Calculated properties

Q: What does binary-encounter-Bethe (BEB) theory on G0W0 levels//ωB97X-D3(BJ) give for gaseous Nb(NtBu)(NEt2) (name: (tert-butylimido)(diethylamido)niobium) (remark: not checked against measurements; a ground state's spin is unsure)?
A: The Maxwell-averaged electron ionisation rate coefficient ⟨σv⟩ at Te = 2 eV is 2.4e-15 m³/s, the Maxwell-averaged electron ionisation rate coefficient ⟨σv⟩ at Te = 3 eV is 1.3e-14 m³/s, the Maxwell-averaged electron ionisation rate coefficient ⟨σv⟩ at Te = 5 eV is 6.4e-14 m³/s and the Maxwell-averaged electron ionisation rate coefficient ⟨σv⟩ at Te = 10 eV is 2.8e-13 m³/s.

Task: estimate the DFT (r2SCAN) result for cubic BN (F-43m) with Be/(Be+B) = 3.12% (2.7×10²¹ cm⁻³) (neutral dopants on a regular lattice, r2SCAN cell of the dopant-free crystal, SOC off) (remark: not checked against measurements).
Answer: Fermi velocity relative to that of the undoped band, corrected for supercell zone folding 0.95, spectral weight of the band crossing EF after unfolding 89 %, contribution of beryllium orbitals to the band on the Fermi surface (FS) 2.7 % and host band weight on the substitution site before doping (at the Fermi surface) 0.5 %

Q: What does harmonic transition-state theory on optB88-vdW//rev-vdW-DF2 give for the reaction Ru(PhEt)(chd)* → Ru(PhEt)* + chd* on Ru(0001) precovered with 0.6 PhEt per nm² (1.59 nm² cell, PhEt: ethylbenzene, chd: 1,3-cyclohexadiene) (remark: the same calculation in rev-vdW-DF2 missed its lab check on clean surfaces' barriers; the barrier may be too high, as the path starts above the reactants' lowest state; may be too fast, as any rise to the separated fragments isn't counted; further bonds break past the saddle)?
A: The lg(k_fwd/s⁻¹) at 200 °C is -25.1, the lg(k_fwd/s⁻¹) at 300 °C is -18.2, the lg(k_fwd/s⁻¹) at 400 °C is -13.3 and the log10 of the probability of reaction per impinging gas molecule at 300 °C, provided the layer does not block it is -21.7.

Task: estimate the ωB97M-V/SMD//B3LYP-D4 result for H3PO4-induced Ge–N bond rupture in the oxidized germanium nitride surface model GeF3-NHGe(OH)3 under aqueous conditions (1 M etchant, 3 more waters treated explicitly, associative channel) (remark: this method missed its lab check).
Answer: electronic energy of the reactant complex relative to the isolated reactants -52.8 kJ mol⁻¹, electronic energy of intermediate 1 (adduct) referenced to the infinitely separated reactants -108.5 kJ mol⁻¹, ΔE_elec of the H-transfer transition state TS2 vs. separated reactants -83.8 kJ mol⁻¹, electronic energy change on forming the second intermediate (an adduct) from the isolated reactants -105.9 kJ mol⁻¹, electronic energy of TS3 (Ge–O bond formation) relative to separated reactants -105.6 kJ mol⁻¹ and electronic energy of adduct INT3 minus the sum of the electronic energies of the isolated reactants -169.8 kJ mol⁻¹

Task: estimate the LAK on r2SCAN geometries result for a Ga atom (with a share of the trapped electrons; neighbours O at 1.85, 1.85 and 1.94 Å; nearest metal Ga at 2.46 Å; 1.43 Å from the defect) at an O vacancy with one H 2.2 Å away (charge -1; as H on metal; the missing O was bonded to 2 Ga and 2 Zn; the metals nearest to the vacant site are Ga at 1.4 Å, Ga at 1.6 Å, Zn at 2.1 Å, Zn at 2.6 Å and Zn at 2.7 Å) in a-Ga-Zn-O (cation ratio Ga:Zn = 1:1) (remark: such values missed their lab check; a learned potential made the glass; metals trap two of the electrons; the sign means little, as η is near 1).
Answer: ⁷¹Ga quadrupole coupling C_Q (eQV_zz/h) 16.7 MHz and electric field gradient asymmetry parameter 0.92

Task: estimate the r2SCAN with HSE06 band edges + a polaron self-interaction correction result for K on Al's site in Ga7AlAs8 [F-43m] (an ordered alloy, in the growth that favours it most, with chemical potentials relative to the elements of -1.08 eV for K and -1.06 eV for Al) (remark: not converged with the cell's size; not checked against measurements).
Answer: E_form at the VBM (q = -1) 4.29 eV and energy of defect formation with the Fermi level at the gap centre 3.54 eV

Q: What does r2SCAN on HSE06 geometries give for the Fe_Hf defect in zircon-type hafnium(IV) silicate (+1 charge state, S = 7/2, symmetry close to C1)?
A: The total net spin on iron atoms is 4.24 electrons, the total net spin on hafnium atoms is -0.01 electrons, the total net spin on oxygen atoms is 2.77 electrons and the total net spin on silicon atoms is 0.01 electrons.

Q: What does r2SCAN+rVV10 on rev-vdW-DF2 geometries give for an ordered monolayer of the sulfonic acid C12H26O3S (R-SO3H → RSO3* + H*, R = dodecyl, H* on a surface anion) on bare AlN(10-10) (2.59 molecules per nm², 2 per cell) (remark: not checked against measurements)?
A: The reaction energy per molecule relative to the uncoated surface and gas-phase molecules (negative = favorable) is -6.09 eV.

Q: What does ωB97M(2) with measured sublimation enthalpies and rev-vdW-DF2's formation energy of the solid give for the reaction Ti(N(CH3)2)3Cp(g) + 4 Al(CH3)3(g) + 9/2 H2(g) → Al3Ti(s) + AlCp(g) + 3 HCN(g) + 15 CH4(g) (remark: the same calculation in ωB97M-V missed its lab check)?
A: The ΔHr at 298 K is -3.26 eV.

Q: What does rev-vdW-DF2 give for Sb in place of one Ti atom 0.4 Å below the Si/Ti-terminated TiSi(210) surface (axes b < c < a, Sb relaxes off the site) (remark: this method missed its lab check on pure metals)?
A: The substitutional incorporation energy (Sb source: gaseous SbH3 minus 3/2 H2, Ti sink: crystalline Ti) is 0.48 eV and the energy of the impurity at this site relative to the same kind of site 5.1 Å deep (negative means more stable here) is -2.99 eV.

Q: What does dielectric-dependent r2SCAN hybrid on r2SCAN geometries give for Al-site Fe at the 90° As-core Shockley partial in AlAs (aluminium arsenide) [No. 216] (Burgers vector 1/6⟨112⟩, line along ⟨110⟩, glide plane (111), core structure: glide set, with the double-period reconstruction, one defect per 16.1 Å of line) (remark: the same calculation in r2SCAN missed its lab check in Si; includes the potential of a charged line, which depends on the cell)?
A: The segregation energy to the dislocation for charge state -1, sign chosen so that positive means attraction is 0.88 eV.

Q: What does DFT (r2SCAN) give for Ga on Sb's site next to Te on Sb's site in zinc-blende GaSb [F-43m] (charge -1)?
A: The Bader atomic charge at a single Ga site (distance to defect centre: 1.5 Å) is 0.27 e, the Bader atomic charge at a single Ga site (distance to defect centre: 2.2 Å) is 0.02 e, the mean Bader charge per atom for 2 Ga atoms lying 3.2 Å from the defect center is 0.22 e, the mean Bader charge per atom for 2 Ga atoms lying 3.5 Å from the defect center is 0.37 e, the mean Bader charge per atom for 4 Sb atoms lying 3.7 Å from the defect center is -0.33 e and the Bader atomic charge at a single Ga site (distance to defect centre: 4.4 Å) is 0.22 e.

Task: estimate the PBE0-D3(BJ)//ωB97X-D3(BJ) result for gaseous PtO(CH3)2(CO).
Answer: ΔE(singlet → triplet) 54.4 kJ mol⁻¹

Task: estimate the r2SCAN on r2SCAN+rVV10 geometries result for a C atom (bonded to 3 H and N; C-N 1.49 Å) of intact adsorbed Hf(NEtMe)4 on F-terminated amorphous SiO2 (4.1 F nm⁻²) (surface coverage 0.69 nm⁻²) (remark: one small patch, and a learned potential made the glass; the surface is metastable, as it has a lower form).
Answer: net Bader charge of the carbon atom in the ground state 0.24 e, C Bader charge (core-hole state, incl. hole charge) -0.82 e and number of electrons gained by the adsorbate on core-hole formation from Bader analysis, which overestimates the charge transfer 0.09

Q: What does HISS give for a V_O-V_O pair in alpha-aluminum(III) oxide [No. 167] (total magnetic moment 0 μB for q = 0 and 1 μB for q = -1) (remark: this method missed its lab check)?
A: The transition level ε(0/1-) measured from the VBM is 7.85 eV and the transition level ε(0/1-) measured down from the CBM is 1.59 eV.

Task: estimate the r2SCAN+rVV10 result for the reaction Ga-O + HCl → Ga-Cl + H-O of one molecule with one Ga-O bond in InGaZnO4 in the amorphous state (at one 1.92 Å bond picked as typical, with the attacked Ga bonded to 5 O, and the leaving O to 1 Ga, 2 Zn and 1 In at angles of 102°, 105° and 109° to the bond, in the product) (remark: a learned potential made the glass; other bonds change too; the molecule falls apart with no barrier; the attacked bond doesn't fully break).
Answer: d(Ga–O) between the attacked and leaving atoms 2.06 angstrom, Ga(attacked)–Cl(molecule) distance 2.24 angstrom, distance between the Cl of the molecule and the transferred H 2.33 angstrom and interatomic distance between the departing O and the migrating H 0.99 angstrom

Q: What does harmonic transition-state theory on rev-vdW-DF2 give for the reaction Mo(CH2CHCHCH2)3* → Mo(CH2CHCHCH2)2* + CH2CHCHCH2* on Mo(110) precovered with 11.4 O per nm² (1.75 nm² cell) (remark: this method missed its lab check on clean surfaces' barriers; the layer has a lower arrangement that the search missed; the barrier may be far too high, as the path may not begin at the reactant's lowest pose; the layer rearranges into a higher form than its reference, and a lower one may exist; any barrier to entering the layer is left out; only an estimate, as no saddle converged; may be too fast, as any rise to the separated fragments isn't counted)?
A: The log10 of the probability of reaction per impinging gas molecule at 300 °C, provided the layer does not block it is -4.7.

Task: estimate the LAK on r2SCAN geometries result for bulk GaP (F-43m) in which 1.56% of the phosphorus sites are occupied by carbon (impurity density 3.9×10²⁰ cm⁻³) (neutral dopants on a regular lattice, r2SCAN cell of the dopant-free crystal, SOC off) (remark: not checked against measurements).
Answer: scattering potential of the dopant for valence band holes (product of cell volume and r.m.s. matrix element, wave vector change 0.50 Å⁻¹, 0.20 eV from the band edge) 16 eV Å³

Task: estimate the hybrid DFT (HSE06) result for O-site C with added H close to the a-HfO2/a-InGa3Zn2O8 interface (distance from interface 1 into the amorphous InGa3Zn2O8: 1.9 Å) (remark: one site in one model; includes a wider rearrangement of the stack; the passivant doesn't stay bonded at the defect; not checked against measurements).
Answer: detachment energy of hydrogen as a free atom, with the charge state staying at +4 0.54 eV and detachment energy of hydrogen as a free atom, with the charge state staying at +2 0.55 eV

Q: What does hybrid DFT (HSE06) give for a P_Si-B_Si pair in sinoite (disilicon dinitride oxide) (charge +1, spin 1/2, about C1 symmetry, nucleus: B with 1 O at 1.43 Å and 3 N at 1.54 to 1.66 Å, part of the defect, 1.66 Å from the atom with the most spin) (remark: not fully relaxed; in a test radical the isotropic part was over 25% off the all-electron value)?
A: The ¹¹B isotropic HFCC is -15.9 MHz and the dipolar hyperfine coupling T of ¹¹B (A∥ = a_iso + 2T) is 2.02 MHz.

Q: What does r2SCAN ΔSCF on r2SCAN+rVV10 geometries give for a Ru atom (bonded to 7 C, and to N and Si of the surface) of intact adsorbed RuCp2 on adsorbate-free β-Si3N4(0001) (surface coverage 0.67 nm⁻²) (remark: not checked against measurements; the surface is metastable, as it has a lower form; partly dissociated, with a bond stretched by over 18%; less sure, as electrons probably drifted into a level that the hole pulls down; less sure for a transition metal in a compound)?
A: The core-level Ru 3d5/2 binding-energy shift (relative to Ru bonded to 10 C in gaseous RuCp2) is 0.85 eV and the final-state (screening) part of the Ru 3d5/2 shift (relative to Ru bonded to 10 C in gaseous RuCp2) is -1.60 eV.

Q: What does DD-r2SCAN give for Mg on C's site in C [Fd-3m] (net spin 1 μB at charge -1 and 0 μB at charge -2)?
A: The transition level ε(1-/2-) measured from the VBM is 3.07 eV and the transition level ε(1-/2-) measured down from the CBM is 2.51 eV.

Task: estimate the r2SCAN on HSE06 geometries result for the Pd_Mg defect in MgO (magnesium monoxide) [No. 225] (charge -1, spin 1/2, about D4h symmetry, nucleus: Mg with 6 O at 1.92 to 2.13 Å, 4.3 Å from the atom with the most spin, mean of 2 alike) (remark: the isotropic part lacks core polarization).
Answer: isotropic HFCC of magnesium-25 0.67 MHz and anisotropic ²⁵Mg hyperfine coupling constant b (A∥ = a + 2b) -0.02 MHz

Task: estimate the r2SCAN+rVV10 result for SnS2 (stannic sulfide) [No. 164] (1T, tension along [0001], other stresses relaxed).
Answer: lowest normal-mode frequency of a small supercell at tensile strain ε = 8.8% (centre-of-mass translations omitted, negative for an unstable mode) 0.41 THz

Task: estimate the BEEF-vdW on rescaled rev-vdW-DF2 geometries result for a single Pd-for-Si substitution 0.5 Å deep in the Si/Ti-terminated C54-TiSi2(131) slab (indices refer to a cell with a < b < c) (remark: the same calculation in rev-vdW-DF2 missed its lab check on pure metals).
Answer: substitution energy E_sub (Pd on the Si site, elemental solid reference states) -0.13 eV and energy of the impurity at this site relative to the same kind of site 4.6 Å deep (negative means more stable here) -1.41 eV

Q: What does r2SCAN+rVV10//rev-vdW-DF2 give for SiH2I2* dissociating into SiHI2* and H* on Ru/Si-terminated RuSi (CsCl type) (110) precovered with 6.2 CO per square nanometre (surface cell area 0.97 nm²) (remark: the same calculation in rev-vdW-DF2 missed its lab check on clean surfaces' barriers; it may split as it lands)?
A: The transition-state energy relative to the adsorbed reactant is 0.54 eV.

Q: What does r2SCAN molecular dynamics give for one impact of a neutral 25 eV Xe atom on (100)-oriented Si0.5Ge0.5 (2×1 surface reconstruction, termination of 1 Cl/dimer atom) (normal incidence at 0 K, aimed 0.1 Å off the highest Si, the path missing an Cl 1.9 Å above the top by 0.64 Å and a top-level Si by 0.10 Å) (remark: one trajectory, not a mean)?
A: The Xe projectile depth at deepest penetration (from the topmost host atom, positive downward) is -0.18 angstrom, the smallest projectile–Cl internuclear distance during the collision is 2.11 angstrom, the smallest projectile–Ge internuclear distance during the collision is 2.65 angstrom, the smallest projectile–Si internuclear distance during the collision is 2.42 angstrom, the energy of the most energetic Si recoil in the target is 2.13 eV and the energy of the most energetic Ge recoil in the target is 1.62 eV.

Task: estimate the harmonic transition-state theory on optB88-vdW//rev-vdW-DF2 result for the dissociation of adsorbed SiH3CH3 into adsorbed SiH2CH3 and H on the F-covered, Si-terminated TaSi2(10-12) surface (15.7 F nm⁻²) (surface cell area 1.53 nm²) (remark: the same calculation in rev-vdW-DF2 missed its lab check on clean surfaces' barriers; the surface itself rearranges; the layer rearranges into a lower form than its reference; the layer has a lower arrangement that the search missed; counts from the reactant's rearranged layer; the search may have missed a lower arrangement of the layer; may include a further rebuilding of the surface).
Answer: lg(k_fwd/s⁻¹) at 200 °C 6.7, lg(k_fwd/s⁻¹) at 300 °C 7.8 and lg(k_fwd/s⁻¹) at 400 °C 8.5

Task: estimate the r2SCAN+rVV10 result for a Ru atom (bonded to 4 C, and to 4 W of the surface) of intact adsorbed (benzene)(1,3-cyclohexadiene)ruthenium on pristine tungsten (110) substrate (surface coverage 0.88 nm⁻²) (remark: partly dissociated, with a bond stretched by over 18%).
Answer: smallest bond length d(Ru–C) 2.15 angstrom, longest Ru–C bond length 2.24 angstrom, shortest adsorbate–surface Ru–W distance 2.36 angstrom, longest Ru–W(surf) bond length 2.93 angstrom and height h above the top non-H atom of the adsorbate-free slab 1.9 angstrom

Q: What does collision-limit rate theory on CCSD(T)//ωB97X-D3(BJ) give for the gas-phase reaction Ta(NH2)F4 + NH3 → Ta(NH2)2F3 + HF (remark: the same calculation in ωB97M-V missed its lab check on rates; no saddle was found, and the real rate may be far lower)?
A: The upper bound on log10(k∞/cm³ molecule⁻¹ s⁻¹) at 100 °C is -19.2, the upper bound on log10(k∞/cm³ molecule⁻¹ s⁻¹) at 200 °C is -17.1, the upper bound on log10(k∞/cm³ molecule⁻¹ s⁻¹) at 300 °C is -15.7 and the upper bound on log10(k∞/cm³ molecule⁻¹ s⁻¹) at 400 °C is -14.6.

Q: What does DFT (r2SCAN) give for F trapped at a vacancy of Ta in Ta2AlC [P63/mmc] (F next to 3 Al and 1 Ta, including the vacancy's formation, F taken from HF with release of H2, removed Ta referred to the pure element) (remark: not checked against measurements)?
A: The solution energy without ZPE correction is 2.84 eV and the E_sol (with ZPE) is 2.77 eV.

Q: What does BEEF-vdW on rescaled rev-vdW-DF2 geometries give for Co in place of one N atom 2.1 Å below the TiN(100) surface (remark: the same calculation in rev-vdW-DF2 missed its lab check on pure metals; a lower state may have been missed; a lower magnetic state may have been missed)?
A: The substitution energy (Co taken from ferromagnetic solid Co, N returned to gaseous NH3 minus 3/2 H2) is 4.62 eV.